Simulation summary

* Hf2ZrSe6, ultrathin sheet, biaxially strained in plane by +3%: GGA-PBE electron affinity (EA) 4.97 eV
* WTi3Si4 (Pm): PET-OMat-S (machine-learned potential) lowest ω_opt(Γ) (< 0 if imaginary) 141.4 cm^-1